crystal	space group	functional	average DOS within approximately ±0.4 eV of the Fermi level [states/eV per atom]
BaGa3Si	I4mm, tetragonal	r2SCAN	0.228
ordered Si0.5Sn0.5	I213, cubic	TM	0.378